{"compound": "180-degree domain wall lying in the (100) plane of tetragonal PbTiO3", "system": "with a and b clamped to SrTiO3", "method": "r²SCAN+rVV10", "remark": "this method missed its lab check", "wall width 2ξ of a tanh profile [Å]": 3.7}